DFT results

* layered hexagonal GaN alloyed with Li and P (4.17% and 4.17% of the cation sublattice, respectively), flat layers imposed, stress-free, one quasi-random Ga44Li2P2N48 cell: HSE06 on r²SCAN+rVV10 geometries (remark: not checked against measurements) energy relative to the wurtzite phase 460.2 meV per formula unit
* wurtzite GaN in P63mc, no. 186, Ca_Ga-Ca_Ga, charge -1, spin 1/2, about Cs symmetry, nucleus: Ga with 4 N at 1.93 to 1.95 Å, 4.66 Å from the atom with the most spin, mean of 2 alike: HSE06 (remark: the isotropic part lacks core polarization) isotropic ⁶⁹Ga hyperfine coupling a -2.49 MHz, axial ⁶⁹Ga hyperfine coupling b (A∥ = a + 2b) 2.05 MHz
* cubic Y2O3, Ir_Y center, on the 8a site with 6 O neighbours at a mean 2.28 Å: DD-RSH-CAM (remark: this charge state isn't settled) distance from the Ir atom to its nearest neighbour, O (charge -3) 1.98 Å, displacement of the Ir atom from the lattice site (charge -3) 1.32 Å
* B/P co-doped amorphous silica (3 B and 2 P per 14 Si, Si28B6P4O75 supercell), reaction P-O + H2S → P-SH + H-O of one molecule with one P-O bond, at one 1.57 Å bond picked for a low transition state and for a low product, with the attacked P bonded to 4 O, and the leaving O to 1 P and 1 Si at an angle of 151° to the bond, before the molecule comes: r²SCAN+rVV10 (remark: the glass is a bond-switching model) Bader charge of the attacked P 3.77 e, Bader charge of the leaving O -1.60 e
* amorphous In-Ga-Zn-O (In:Ga:Zn = 1:2:1), In atom (bonded to 6 O; 3.89 Å from the defect) at an O vacancy holding two H (charge 0; as two H on metals; the missing O was bonded to 2 Ga and 1 Zn; nearest metals Zn at 1.7 Å, Ga at 1.9 Å, Ga at 2.1 Å, Ga at 3.1 Å and Zn at 3.3 Å): LAK on r²SCAN geometries (remark: such values missed their lab check, which had only other elements; a learned potential made the glass; the sign means little, as η is near 1) quadrupole coupling C_Q of ¹¹⁵In 197 MHz
* amorphous LaAlO3, reaction La-O + H2 → La-H + H-O of one molecule with one La-O bond, mean over 3 typical bonds: PBE0-D3(BJ) on r²SCAN+rVV10 geometries (remark: barely checked against measurements; a learned potential made the glass; probably about 0.2 eV too low, to judge by coupled cluster on molecules; the search is unsure in glasses with a metal; at some sites the attacked bond doesn't fully break; at some sites it includes a lasting rearrangement of the glass) transition-state energy (relative to the free gas and the empty glass) 1.79 eV
* alpha-quartz SiO2, N_O-Li_i, net spin 1 μB at charge -1 and 0 μB at charge -2, in a metastable form at charge -1: HSE06 (remark: one charge is never the lowest (negative U); the pair isn't bound at some charges) transition level above valence band (-1/-2) 6.84 eV, transition level below conduction band (-1/-2) 0.98 eV
* reaction of F⁻ with the Si(SiH3)3–Cl cluster model of halogen-etched Si that breaks the Si–Cl bond in water, 4 further explicit waters, etchant at 1 mol/L, associative path: ωB97M-V/SMD//B3LYP-D4 (remark: this method missed its lab check; no saddle was found, so a constrained structure stands in for it) Gibbs energy of the second transition state relative to the separated reactants (Si-Cl breaks, 25 °C) -27.5 kJ/mol